Calculated properties

CH₂CCHC(CH₂)O* dissociation into CH₂C(O)CHCCH* + H* on ScSi(010) (Sc/Si termination, c < a < b setting) by rev-vdW-DF2 (remark: this method missed its lab check) -> activation barrier from the adsorbed reactant 1.08 eV
the reaction Al(CH3)3F* → Al(CH3)3* + F* on Mo(111) by optB88-vdW//rev-vdW-DF2 (remark: the same calculation in rev-vdW-DF2 missed its lab check; the saddle is mainly another motion than the bond's breaking) -> activation barrier from the adsorbed reactant 0.25 eV